Computed values

At the ωB97X-D3(BJ) level, gaseous IrOBr2⁻ (triplet, anion of: dibromooxoiridium) shows a zero-point energy of 0.105 eV.
According to HSE06 (relaxed in HSE06), an O vacancy in amorphous In-Zn oxide (In:Zn = 1:2) (Fermi level at the conduction band minimum, against ½O2) (remark: a learned potential made the glass; not checked against measurements) has a standard deviation over samples of the formation energy at the most stable site (charge +2) of 0.28 eV and a standard deviation over samples of the formation energy at the most stable site (charge 0) of 0.25 eV.
At the r2SCAN+rVV10 level, the reaction Hf(NEtMe)4 → C12H31HfN4* + H* (by C-H scission; Hf(NEtMe)4 = tetrakis(ethylmethylamido)hafnium) at a full inhibitor layer of trimethoxy(propyl)silane (bound by Si(nPr)(OMe)3 → SiC6H15O3* + ½ H2; 1.9 per nm²) on Ru(0001) (clean surface) (simulation cell cross-section 1.57 nm²) (remark: an unconfirmed saddle; the inhibitors move aside, over an unknown barrier) shows a reacting C-H distance at the transition state of 1.55 Å, a reacting H-Ru distance at the transition state of 1.96 Å and a reacting C-Ru distance at the transition state of 2.33 Å.
At the HSE06-D3(BJ)//r2SCAN+rVV10 level, the reaction AsH3(g) + H* → AsH2* + H2(g) (exchange with a surface group; the two bonds swap partners) at a surface Si atom on H-covered Si(110) (1.25 nm² cell) (remark: not checked against measurements) shows an adsorption energy before reaction (negative if bound) of -0.22 eV, a reaction energy (from the separated reactants to the separated products) of -0.49 eV, a reaction energy (from the separated reactants to the adsorbed products, before desorption) of -0.55 eV and a desorption energy of the gaseous product of 0.06 eV.
At the HSE06 level, interstitial C in β-silicon nitride (most stable configuration of each charge state) (remark: not checked against measurements) shows a transition level above valence band (-1/-2) of 3.42 eV, a pressure coefficient of the transition level's height above the valence band (-1/-2) of 19 meV/GPa and a pressure coefficient of the transition level's depth below the conduction band (-1/-2) of -6 meV/GPa.
At the HSE06 level, an O vacancy with added N near the interface of amorphous Al2O3 on amorphous InGaZn4O7 (0.2 Å into the amorphous Al2O3 from interface 1) (remark: one site in one model) shows a net spin moment (charge state -1) of 0.00 μB, a length of the N atom's shortest bond, to Ga (charge state -1) of 1.859 Å and an intrinsic atomic orbital (IAO) charge of the N atom (charge state -1) of -1.32 e.
At the optB88-vdW//r2SCAN+rVV10 level, the reaction O-H* + WCl5 → O-WCl4* + HCl at a full inhibitor layer of (dimethylamino)trimethylsilane (bound by SiMe3(NMe2) + H* → SiC3H9* + C2H7N; 2.7 per nm²), less one molecule per cell, on amorphous Al2O3 with 7.2 OH per nm² (1.11 nm² cell) (remark: not checked against measurements; an unconfirmed saddle; one patch of a glass that a learned potential made; the slab has a lower form) shows a transition-state energy (relative to the separated reactants) of -1.51 eV, an activation barrier (from the adsorbed state) of 0.18 eV and a shift of the transition-state energy by the inhibitor (inhibited less uninhibited surface, each at its best site) of -0.10 eV.
At the LC-ωPBE-D3(BJ)/SMD//B3LYP-D4 level, the aqueous cleavage of the Si-O bond of Si(OSiH3)F2-OSiH3 (a cluster model of SiO2) by HF2⁻ (3 further explicit waters, etchant at 1 mol/L, a second alternative to the lowest path found, associative path) (remark: this method missed its lab check) shows a Gibbs energy barrier at 25 °C (largest rise from the reactants or any minimum reached first) of 37.9 kJ/mol.
At the TASK on r2SCAN+rVV10 geometries level, a SrRuO3/t-BaTiO3 (P4mm)/SrRuO3 (001) junction with SrO-terminated electrodes at zero bias (short circuit) (17 cation planes thick, ending in TiO2, cubic perovskite SrRuO3 strained to fit the film, abrupt single-domain model, with Al in place of all the outermost cations at its top interface, polarized toward the top interface) (remark: not checked against measurements; sensitive to spin) shows a shift of the top interface's electron barrier from the stoichiometric interface's of 1.14 eV.
According to LAK on r2SCAN geometries, a Zn atom (bonded to 4 O; 2.72 Å from the defect) at an O vacancy holding one H (charge -1; as H on metal; the missing O was bonded to 1 In, 1 Ga and 1 Zn; nearest metals Zn at 1.5 Å, Ga at 1.9 Å, In at 2.2 Å, Zn at 2.7 Å and In at 3.1 Å) in amorphous InGaZnO4 of low density (5.24 g/cm³) (remark: such values missed their lab check; a learned potential made the glass; metals trap two of the electrons, and in HSE06 such forms are almost never as stable as charge +1) has a quadrupole coupling C_Q of ⁶⁷Zn of 20.7 MHz.
At the r2SCAN + Boltzmann transport level, C49 titanium disilicide (Cmcm, no. 63) (remark: this method missed its lab check) shows a phonon-limited resistivity at 373 K (along a) of 18.6 μΩ cm, a phonon-limited resistivity at 373 K (along b) of 49.8 μΩ cm, a phonon-limited resistivity at 373 K (along c) of 17.5 μΩ cm and a phonon-limited resistivity at 373 K (averaged over directions) of 22.9 μΩ cm.
According to r2SCAN+rVV10, Ti-doped polar orthorhombic Hf0.5Zr0.5O2 (Pca2₁) with Ti on 12.5% of cation sites (zero external stress, one special quasi-random Hf14Zr14Ti4O64 cell, domain-wall-free switching with interchange of the spacer and polar layers) (remark: not checked against measurements; another path to the same state is lower) has a switching barrier of 55.5 meV per formula unit.
According to transition-state theory on ωB97M-V//r2SCAN+rVV10, 1-octanethiol adsorbed on amorphous SiO2 with 4.1 OH per nm² (2.90 nm² cell, gas at 10 Pa) (remark: not checked against measurements; one patch of a glass that a learned potential made; the slab has a lower form) has a log10 of the equilibrium fractional coverage by the intact molecule, ignoring reactions (250 °C) of -5.2.
At the r2SCAN+rVV10 level, a free-standing (100) film of 8 cation layers cut from rock salt (Fm-3m) MgO (in-plane lattice relaxed, with areas as cut, bare) (remark: not checked against measurements) shows a spacing between cation layers 1 and 2 (counted from the surface, mean of both faces) of 2.086 Å, a spacing between cation layers 2 and 3 (counted from the surface, mean of both faces) of 2.110 Å, a spacing between cation layers 3 and 4 (counted from the surface, mean of both faces) of 2.104 Å and a spacing between cation layers 4 and 5 (counted from the surface, mean of both faces) of 2.106 Å.
At the PBEsol level, Al solute at the Σ19(116)[1-10] symmetric tilt GB in bcc Mo (solute coverage of 1.63 nm⁻²) (remark: the same calculation in r2SCAN missed its lab check) shows a segregation energy from its most stable site in bulk Mo (negative if bound) (most stable site) of -0.59 eV.
According to ωB97M-V//ωB97X-D3(BJ), the gas-phase dissociative ionization e⁻ + InBr3(PMe3) → InBr2(PMe3)⁺ + Br + 2 e⁻ (remark: not checked against measurements) has a thermochemical threshold energy at 0 K of 9.68 eV.
At the LDA level, monoclinic (P21/c) Hf0.5Zr0.5O2 with Sn on 12.5% of the cation sites (stress-free, one quasi-random Hf14Zr14Sn4O64 cell) (remark: not checked against measurements) shows a mean optical permittivity of 5.12.
According to ωB97M-V//r2SCAN+rVV10, AlMeCl2 adsorbed on hydroxylated anatase TiO2(001), with 4.7 terminal OH per nm² (coverage 0.78 per nm², intact) (remark: not checked against measurements; the real surface's reconstruction is left out; counts from the monomer, though the vapour can be largely dimers) has an adsorption energy (negative if bound) of -1.88 eV.
At the r2SCAN level, Sb on Si's site at the stacking fault on (110) in WSi2 (I4/mmm) (with a shift of 1/4[1-11]) (remark: not checked against measurements) shows a segregation energy (on the site nearest the fault plane, negative if bound) of 0.318 eV and a segregation energy (on the lowest site near the fault, negative if bound) of 0.040 eV.
At the CCSD(T)//ωB97X-D3(BJ) level, the gas-phase dissociative ionization e⁻ + EtOH → C2H5 + OH⁺ + 2 e⁻ (parent molecule: ethanol) shows a thermochemical threshold energy at 0 K of 16.88 eV.
At the HSE06 level, an Al substitutional on Ca in calcium fluoride (Fm-3m, no. 225) shows a distance from the Al atom to its nearest neighbour, F (charge +1) of 1.74 Å and a displacement of the Al atom from the lattice site (charge +1) of 0.07 Å.
According to r2SCAN, an O atom (bonded to 1 In, 1 Ga and 1 Zn; 2.83 Å from the defect) at an O vacancy (charge 0; the missing O was bonded to 1 Ga and 2 Zn; nearest metals Zn at 1.6 Å, Ga at 1.6 Å, Zn at 2.2 Å, Zn at 2.6 Å and Ga at 3.3 Å) in non-crystalline In–Ga–Zn oxide with [In]:[Ga]:[Zn] = 1:3:6 (remark: such values missed their lab check; a learned potential made the glass) has a quadrupole coupling C_Q of ¹⁷O of 4.50 MHz and a field-gradient asymmetry η of 0.51.
At the r2SCAN level, an O atom (bonded to 3 In and 1 Zn; 2.94 Å from the defect) at an O vacancy holding two H (charge +2; as one H on metal and a hydroxyl; the missing O was bonded to 2 In and 1 Zn; nearest metals In at 2.0 Å, In at 2.1 Å, Zn at 2.3 Å, In at 3.2 Å and Zn at 3.3 Å) in non-crystalline In–Ga–Zn oxide with [In]:[Ga]:[Zn] = 5:1:3 (remark: such values missed their lab check; a learned potential made the glass) shows a quadrupole coupling C_Q of ¹⁷O of 1.84 MHz and a field-gradient asymmetry η of 0.73.
According to r2SCAN+rVV10, the GaSe monolayer supported on a polar α-In2Se3-like Ga2Se3 monolayer (1×1 on 1×1 supercell, polar layer strained to match, on reversing its polarization from pointing away from GaSe to pointing toward it) (remark: not checked against measurements) has a change in energy of 0.79 meV/Å², a change in the electrostatic potential step (vacuum above minus below) of 2.522 V, a change in the valence band offset (GaSe's edge minus the polar layer's) of -1.200 eV and a change in the mean electrostatic potential at GaSe's atoms relative to the polar layer's of 1.229 V.
According to PBE0-D3(BJ), the gas-phase reaction GaMe2(OiPr) + NH3 → GaMe2(NH2) + iPrOH (remark: not checked against measurements) has a reaction enthalpy at 298 K of 20.9 kJ/mol and a reaction entropy at 298 K and 1 bar of 25 J/(mol K).
According to transition-state theory on r2SCAN+rVV10 (no better than guessing on published processes), the initial uptake of isopropoxodimethylaluminium after the inhibitor bis(dimethylamino)dimethylsilane (100 Pa; a layer with a one-molecule gap in each cell wherever it stays) on bare Cu(111) versus amorphous Al2O3 with 7.2 OH per nm² (precursor at 10 Pa) (remark: this method missed its lab check on sticking probabilities; first steps on ideal surfaces, not a film's selectivity; one patch of a glass that a learned potential made; the slab has a lower form; this approach missed its lab check on selectivity) has a log10 of the uptake rate on Cu(111) over that on Al2O3 (150 °C) of 0.0.
According to r2SCAN-D4//ωB97X-D3(BJ), the gas-phase dissociative electron attachment e⁻ + Mo(SiMe3)F5 → Mo(SiMe3)F4 + F⁻ (remark: not checked against measurements; the neutral has a lower form) has a thermochemical threshold energy at 0 K of 0.69 eV.
At the HSE06 level, Y on Pb's site in PbZrO3 (Pbam) (on the 4h site with 8 O neighbours at a mean 2.73 Å, with the pure elements as reservoirs) (remark: a hybrid suits this metal reservoir poorly; not checked against measurements) shows a formation energy with Fermi level in mid gap of -5.89 eV, a most stable charge with Fermi level in mid gap of 1 e, a formation energy with Fermi level at valence band top (charge +1) of -7.83 eV and a formation energy with Fermi level at valence band top (charge -1) of -0.61 eV.
At the r2SCAN+rVV10 level, the reaction Si-OH + HCl → Si-Cl + H2O of one molecule with one Si-OH bond in amorphous SiO2 network averaging 1/6 OH group per Si atom (model stoichiometry Si36O75H6) (at one 1.62 Å bond picked as typical, with the attacked Si bonded to 4 O, and the leaving O to 1 H and 1 Si at an angle of 122° to the bond, with the molecule beside it, before it reacts) (remark: the glass is a bond-switching model) shows a distance from the attacked Si to the leaving O of 1.62 Å, a distance from the attacked Si to the molecule's Cl of 3.82 Å, a distance from the molecule's Cl to the transferred H of 1.29 Å and a distance from the leaving O to the transferred H of 4.79 Å.
At the r2SCAN-D4//ωB97X-D3(BJ) level, the gas-phase ion-pair formation e⁻ + BMe2(NMe2) → BMe(NMe2)⁺ + CH3⁻ + e⁻ (remark: not checked against measurements) shows a thermochemical threshold energy at 0 K of 9.90 eV.
According to LAK on r2SCAN geometries, an O atom (neighbours Ga at 1.95 Å (which has 4 O), Zn at 1.99 Å (4 O), Zn at 2.14 Å (4 O), Zn at 2.15 Å (3 O); 2.77 Å from the defect) at an O vacancy holding one H (charge -1; as H on metal; the missing O was bonded to 2 Ga and 2 Zn; nearest metals Ga at 1.8 Å, Zn at 2.6 Å, Zn at 2.8 Å, Zn at 3.3 Å and Zn at 3.4 Å) in Ga-Zn-O in the amorphous phase (Ga:Zn at. ratio 1:2) (remark: such values missed their lab check; a learned potential made the glass; metals trap two of the electrons, and in HSE06 such forms are almost never as stable as charge +1; includes a lasting rearrangement of the glass) has a quadrupole coupling C_Q of ¹⁷O of -2.74 MHz and a field-gradient asymmetry η of 0.83.
At the HSE06//r2SCAN+rVV10 level, the reaction HF(g) → HF(surface, split or whole) on reconstructed fluorinated wurtzite ZnO(10-10) surface bearing F, after adsorption of 4.5 HF molecules per nm² (1.34 nm^2 surface supercell) (remark: not checked against measurements; a rebuilt layer, which a real surface needn't reach) shows a mean reaction energy (from zero up to this coverage) of -0.92 eV and a mean reaction energy (from 3.0 per nm² up to this coverage) of -0.80 eV.